{"compound": "Pt2CoMn", "space_group": "P2/m", "method": "r2SCAN", "net spin moment [μ_B/atom]": 0.00}
{"compound": "Sc3Si2S", "space_group": "Pmma", "method": "r2SCAN", "formation energy per atom [eV per atom]": -1.09}
{"compound": "TaZr5C6", "space_group": "P-3m1", "method": "r2SCAN", "formation energy per atom [eV per atom]": -0.96}
{"compound": "Ga5AlB6O18", "space_group": "P-3", "system": "(10-14) slab", "method": "r2SCAN", "VBM depth below vacuum [eV]": 7.77}
{"compound": "Cu9O10", "space_group": "P-1", "method": "r2SCAN+U+rVV10", "compression modulus [GPa]": 136}
{"compound": "SnB2O4", "space_group": "Pbcn", "method": "HSE06", "average volume per atom [Å³ per atom]": 11.9}
{"compound": "Be4ZrN4", "space_group": "I422", "method": "r2SCAN", "net spin moment [μ_B/atom]": 0.00}
{"compound": "HgCaRb2F6", "space_group": "P2_1/c", "method": "r2SCAN", "compression modulus [GPa]": 54}